{"formula": "Ga2NiLa", "sg": "Cmmm", "xc": "r2SCAN meta-GGA", "percent change of axes for 1 percent of volume (a)": 0.34, "percent change of axes for 1 percent of volume (b)": 0.27, "percent change of axes for 1 percent of volume (c)": 0.39}
{"formula": "InHg2AgTe4", "sg": "I-42m", "xc": "r2SCAN+rVV10", "percent change of axes for 1 percent of volume (a)": 0.34, "percent change of axes for 1 percent of volume (c)": 0.33}
{"formula": "Nb3Se4", "sg": "P63/m", "xc": "r2SCAN meta-GGA", "percent change of axes for 1 percent of volume (a)": 0.46, "percent change of axes for 1 percent of volume (c)": 0.07}
{"formula": "VSiF6", "sg": "R-3", "xc": "r2SCAN+U", "percent change of axes for 1 percent of volume (a)": 0.50, "percent change of axes for 1 percent of volume (c)": -0.01}
{"formula": "C40 vanadium disilicide", "sg": "P6222", "xc": "r2SCAN meta-GGA", "percent change of axes for 1 percent of volume (a)": 0.36, "percent change of axes for 1 percent of volume (c)": 0.28}
{"formula": "double perovskite RuNiLa2O6", "xc": "r2SCAN+U", "percent change of axes for 1 percent of volume (a)": 0.16, "percent change of axes for 1 percent of volume (b)": 0.56, "percent change of axes for 1 percent of volume (c)": 0.19}
{"formula": "SrCr2As2", "sg": "I4/mmm", "xc": "r2SCAN meta-GGA", "percent change of axes for 1 percent of volume (a)": 0.29, "percent change of axes for 1 percent of volume (c)": 0.43}
{"formula": "HfS3", "sg": "Cmcm", "xc": "r2SCAN+rVV10", "percent change of axes for 1 percent of volume (a)": 0.24, "percent change of axes for 1 percent of volume (b)": 0.64, "percent change of axes for 1 percent of volume (c)": 0.12}
{"formula": "CdCu2GeTe2Se2", "sg": "Fmm2", "xc": "r2SCAN+rVV10", "percent change of axes for 1 percent of volume (a)": 0.31, "percent change of axes for 1 percent of volume (b)": 0.31, "percent change of axes for 1 percent of volume (c)": 0.38}
{"formula": "W2AgYO8", "sg": "C2/m", "xc": "r2SCAN meta-GGA", "percent change of axes for 1 percent of volume (a)": 0.40, "percent change of axes for 1 percent of volume (b)": 0.36, "percent change of axes for 1 percent of volume (c)": 0.37}
{"formula": "RhZrP", "sg": "Pnma", "xc": "r2SCAN meta-GGA", "percent change of axes for 1 percent of volume (a)": 0.39, "percent change of axes for 1 percent of volume (b)": 0.31, "percent change of axes for 1 percent of volume (c)": 0.30}
{"formula": "bismuth pyrotitanate (Bi2Ti2O7)", "sg": "C2/m", "xc": "r2SCAN meta-GGA", "percent change of axes for 1 percent of volume (a)": -0.09, "percent change of axes for 1 percent of volume (b)": 1.11, "percent change of axes for 1 percent of volume (c)": 0.01}
{"formula": "La3O3S", "sg": "R-3", "xc": "r2SCAN meta-GGA", "percent change of axes for 1 percent of volume (a)": 0.29, "percent change of axes for 1 percent of volume (c)": 0.42}
{"formula": "RbZn4P3", "sg": "P4/mmm", "xc": "r2SCAN meta-GGA", "percent change of axes for 1 percent of volume (a)": 0.24, "percent change of axes for 1 percent of volume (c)": 0.52}
{"formula": "MnSb2F12", "sg": "P-1", "xc": "r2SCAN+U+rVV10", "percent change of axes for 1 percent of volume (a)": 0.44, "percent change of axes for 1 percent of volume (b)": 0.23, "percent change of axes for 1 percent of volume (c)": 0.35}
{"formula": "Co2YSi2", "sg": "I4/mmm", "xc": "r2SCAN meta-GGA", "percent change of axes for 1 percent of volume (a)": 0.31, "percent change of axes for 1 percent of volume (c)": 0.39}